DFT results

Task: estimate the harmonic transition-state theory on r2SCAN+rVV10//rev-vdW-DF2 result for decomposition of surface-bound Ru(CO) to Ru* and CO* on Al-terminated RuAl (100) (remark: the same calculation in rev-vdW-DF2 missed its lab check on barriers).
Answer: log10(k_f/s⁻¹) at 200 °C -9.0, log10(k_f/s⁻¹) at 300 °C -5.4, log10(k_f/s⁻¹) at 400 °C -2.8 and log10 of the reverse reaction rate per site in s⁻¹ at unit coverages and 300 °C 7.3